The (011) surface plane of C10H14CdN4O4 (P-1) (top layer H, then H (out of NH2), C, C (out of CN), C, H, N (out of CN), NH (out of NH2), H and C, from the bulk band edges) was studied in hybrid DFT (HSE06), where its IP equals 6.1 eV. Within r²SCAN+rVV10 with HSE06 band edges, a C_{P} center in ordered InAs0.75P0.25 (P-43m) (growth conditions most conducive to defect formation) is found to have an E_form at the VBM (q = 0) of 2.89 eV and an E_form at the VBM (q = -1) of 2.92 eV. A Mo_{Mg} center in double perovskite Ba2MgMoO6 was studied in hybrid DFT (HSE06) (remark: further charges may be stable), where its transition level ε(4+/3+) measured from the VBM equals 3.01 eV, its transition level ε(4+/3+) measured down from the CBM equals 0.44 eV, its transition level ε(3+/+) measured from the VBM equals 3.21 eV and its transition level ε(3+/+) measured down from the CBM equals 0.24 eV. The (010) surface plane of Ag3FeF8 (P1) (top layer F, then F and 2 Ag, from the bulk band edges) was studied in hybrid DFT (HSE06), where its IP equals 7.2 eV. An In_{Ge} center in ordered Ge0.3125Si0.6875 (P1) (1a position with (x, y, z) = (0.49, 0.43, 0.69)) was studied in r²SCAN with HSE06 band edges, where its acceptor ionization energy (0/−) equals 0.03 eV and its transition level ε(0/−) measured down from the CBM equals 1.05 eV. Within r²SCAN with HSE06 band edges, a V_{Ti} center in Heusler Fe2TiSi (growth conditions most conducive to defect formation) is found to have an E_form at the VBM (q = +2) of 2.01 eV, an E_form at the VBM (q = +1) of 2.39 eV, an E_form at the VBM (q = 0) of 2.79 eV, an E_form at the VBM (q = -1) of 3.58 eV, an E_form at the VBM (q = -2) of 4.71 eV and an E_form at the VBM (q = -3) of 5.39 eV. A C_{O} center in bixbyite In2O3 was studied in hybrid DFT (HSE06) (remark: the host may rearrange around C_O(+4)), where its transition level ε(4+/2+) measured from the VBM equals 2.24 eV and its transition level ε(4+/2+) measured down from the CBM equals 0.36 eV. Within DD-RSH-CAM, an I_{Te} center in rhombohedral Sb2Te3 (R-3m) (direct coordinates 0 0 0.21, Wyckoff symbol 6c) is found to have a transition level ε(+/0) measured from the VBM of 0.30 eV and a donor ionization energy (+/0) of 0.00 eV. The (100) surface plane of VO2(R) (top layer O, then V) was studied in DFT (r2SCAN), where its surface relaxation Δz of the outer O atoms (relative to the slab center, outward positive) equals 0.07 Å. Within r²SCAN+rVV10 with HSE06 band edges, Mg on Al's site in AlPS4 (P-42c) is found to have an acceptor ionization energy (0/−) of 1.19 eV and a transition level ε(0/−) measured down from the CBM of 2.53 eV. Within DFT (r2SCAN), the (20-1) surface plane of VP2 (C2/m) (top layer P, then P and V) is found to have a surface relaxation Δz of the outer P atoms (relative to the slab center, outward positive) of -0.06 Å. Within DFT (r2SCAN), the (110) surface of marcasite-type RuTe2 (Pnnm) (ending in Te over Te and 2 Ru, from the bulk band edges) is found to have an IP of 5.0 eV. Si on Ga's site in CdGaON (Pca21) (in equilibrium with the phases into which the crystal would decompose) was studied in r²SCAN with HSE06 band edges, where its formation energy (EF = Eg/2) equals -0.47 eV. A Cu_{i} center in Y3CuO6 (P-1) was studied in r²SCAN with HSE06 band edges (remark: further charges may be stable), where its number of unpaired electrons per defect of charge +3 equals 0.00, its number of unpaired electrons per defect of charge +2 equals 1 and its number of unpaired electrons per defect of charge +1 equals 0.00. Measurements on TiO2 (phase not stated) find a formation enthalpy of -944.7 kJ/mol (298 K). Within DFT (r2SCAN), TiO2-B is found to have a formation energy of -3.3 eV per atom. rocksalt SnP was studied in DFT (r2SCAN), where its formation energy equals 0.0 eV per atom.